Calculated properties

Within DFT-r2SCAN, Hg2SeTe (P-4m2) is found to have a cell parameter a of 4.529 Å and a c-axis lattice parameter of 12.65 Å.